Compound, Symmetry, System, Theory, Remark, Result, experimental value
AgAl3, Pm-3m, -, PBE, -, density of states within about 0.2 eV of the Fermi level 0.341 states/eV per atom; mean Fermi velocity 12.95 10⁵ m/s, -
La1 Pt5, P6/mmm, lattice fixed to that of LaZn₅, AM05, -, density of states within about 0.2 eV of the Fermi level 0.722 states/eV per atom, -
hcp Sr, P63/mmc, -, PBEsol, doubtful, electron-phonon coupling constant λ 0.231; electrons' mean free path at 300 K 19.42 nm, -
SiGe, Pmma, -, PBEsol, -, computed band gap 0.29 eV, "Si0.5Ge0.5 (alloy, amorphous): optical gap = 1.45 eV (film, hydrogenated a-Si,Ge:H, about 50 at.% Ge, glow discharge, Tauc plot)"
B6 Sr1, Pm3̄m, -, PET-OMAD-S (machine-learned potential), -, shear modulus (Hill average) 116.2 GPa; Young's modulus (Hill average) 269.5 GPa; elastic constant C11 388.1 GPa; elastic constant C12 3.88 GPa; elastic constant C44 82.00 GPa; Poisson's ratio (Hill average) 0.160, -
rocksalt PbSe, Fm3̄m, -, PBE, -, Poisson's ratio (Hill average) 0.256; longitudinal speed of sound in a polycrystal 3.249 km/s; transverse speed of sound in a polycrystal 1.861 km/s; elastic Debye temperature 198.2 K, "Poisson's ratio = 0.27 (polycrystal), longitudinal speed of sound = 3200 m/s (300 K, ultrasonic pulse-echo), transverse speed of sound = 1760 m/s (NaCl type), Debye temperature = 144 K"
delafossite CuAlO₂, R3̄m, -, BLYP, -, shear modulus (Hill average) 68.22 GPa; Young's modulus (Hill average) 176.3 GPa; elastic constant C11 239.7 GPa; elastic constant C12 55.98 GPa; elastic constant C13 65.73 GPa, -
N3 Na1, R3̄m, 7.5 GPa, LDA, -, hole mass (harmonic mean over directions) 1.778 m_e, -